Calculated properties

ωB97X-D3(BJ) run on the reactant complex of the gas-phase protolysis Nb(OH)3F2 + H2O → Nb(OH)4F + HF, singlet finished: Nb–F distance (bond broken in the reaction) = 1.93 Å, Mayer bond index of the Nb-F bond that the reaction cleaves = 0.79, H–O distance (bond broken in the reaction) = 0.97 Å, Mayer bond index of the H-O bond that the reaction cleaves = 0.95, r_Nb–O (bond formed during the reaction) = 2.38 Å, Mayer bond order for the niobium–oxygen bond established in the course of the reaction = 0.34